With PBE, we obtain for monoclinic ZrHfTi2O8 (P2, monoclinic) an energy of mixing from ZrTi3O8 and ZrHf3O8 in the C222 structure of 7.759 meV/atom.
Calculations on orthorhombic ZrHf2TiO8 (C222, orthorhombic) with PBE+U yield an energy of mixing from ZrTi3O8 and ZrHf3O8 in the C222 structure of 8.399 meV/atom.